Simulation summary

PBEsol gives a freestanding sheet of GeAsSe an electron affinity of 3.78 eV.
r2SCAN+rVV10 predicts that the (111) vacancy-ordered double perovskite PtK₂Br₆ surface (Fm-3m) (12.2 Å thin film) has an electron affinity of 5.03 eV.
PBEsol predicts that V_Te⁰ (next to 1 Bi and 2 Sb) in a sheet of BiSbTe₃ (cell size N_atoms = 20) (remark: doubtful) has an electron affinity of 4.37 eV.
LDA gives the (001) rock-salt PbTe surface (Fm-3m) (12.9 Å thin film) an electron affinity of 3.74 eV. In experiments on PbTe (Fm-3m), the electron affinity is 4.7 eV.